Task: estimate the PBEsol+D3(BJ) result for chalcopyrite magnesium silicon arsenide.
Answer: direction-averaged hole mass m_h (harmonic mean) 0.224 m₀

In experiments on GeS2 (phase not stated), the band gap is 3.4 eV.
Task: estimate the SCAN result for 1T-germanium disulfide (P-3m1, No. 164).
Answer: calculated energy gap 1.0 eV

Task: estimate the HSE06 result for CsSbTe2 (R3m, No. 160).
Answer: cell volume per atom 39 Å³/atom

Task: estimate the PBEsol+DMFT result for Mo2AsP (Pmm2) (4 + 4 superlattice).
Answer: maximum PM-phase persistent d-shell moment 0.101 μ_B, largest instantaneous d-shell magnetic moment 1.744 μ_B and quasiparticle mass enhancement factor m*/m_b 1.105